Calculated properties

formula & symmetry & system & theory & formation enthalpy [eV] \\
\hline
Hf₂Pt₉Bi & P4/mmm & V_Pt× defect (site 2 of 4), 24-atom cell, μ_i = μ_i(pure element) & DFT (r2SCAN) & 2.0 \\